Calculated properties

Within DFT (r2SCAN), neutral titanium on the tantalum site in Hf1 N4 Ta1 Ti2 (Pmm2, orthorhombic) (32-atom simulation cell) is found to have a density of states within about 0.4 eV of the Fermi level of 0.389 states/eV per atom.
TaNb4W5 (P4/mmm) was studied in r²SCAN+rVV10, where its density of states within about 0.4 eV of the Fermi level equals 0.707 states/eV per atom.
Within DFT (LDA), 1T-SiTe2 is found to have a density of states within about 0.4 eV of the Fermi level of 0.541 states/eV per atom.
Within DFT (r2SCAN), Ge1 O8 Ti3 (P2, monoclinic) is found to have a lattice constant a of 4.501 Å, a lattice constant b of 5.449 Å and a lattice constant c of 4.866 Å.